Task: estimate the PBEsol result for TiSi2C3 [P3m1] (at 5 GPa).
Answer: volume strain εV -2.639 %

Q: What does PBEsol give for TaSiCSn [P3m1] (at p = 10 GPa)?
A: The volume strain εV is -6.252 %.

Q: What does PBE give for anti-CdI2-type tantalum hemicarbide (at p = 5 GPa)?
A: The volume strain εV is -1.838 %.

Q: What does PBE give for SrAg2Si2 [I4/mmm] (at p = 2 GPa)?
A: The volume strain εV is -2.587 %.

Task: estimate the PBEsol result for HfSnS4 [P-4m2] (at p = 1.5 GPa).
Answer: volume strain εV -1.823 %

Task: estimate the PBEsol result for Al2B2N3Sb [P3m1] (at 10 GPa).
Answer: volume strain εV -5.407 %

Q: What does PBEsol give for Bi2RuVO6 [P4/mmm] (at 12 GPa)?
A: The volume strain εV is -5.056 %.

Task: estimate the PBE result for CdMnO2 [R-3m] (at p = 5 GPa).
Answer: volume strain εV -3.226 %